formula  case  functional  remark  initial-state O 1s XPS shift (std. dev. over atoms) [eV]  most negative deviation of the initial-state oxygen 1s binding energy from its mean [eV]  initial-state E_B,max − ⟨E_B⟩ for the O 1s level of these atoms [eV]
a-In–Ga–Zn–O with cation ratio In:Ga:Zn = 4:1:1  102 O atoms, quenched structure 7, no defects  r²SCAN  not checked against measurements; a learned potential made the glass  0.36  -0.79  0.93